The recoil ejection of SiH2 from the surface of dimerized Si(100) (2×1) precovered with one H per dimer atom and loaded with an additional 1.7 HCl per nm² (recoil group: whole SiH₂, direction: outward normal, Si-Si bonds to surface: 2, depth of group's Si below highest atom: 1.82 Å, cell: 1.18 nm², temperature: 0 K) was studied in r²SCAN molecular dynamics (remark: not checked against measurements), where its outward E_kin of SiH₂ after escape (estimate for 6.457 eV recoil) equals 0.00 eV and its outward E_kin of SiH₂ after escape (estimate for 7.474 eV recoil) equals 1.47 eV.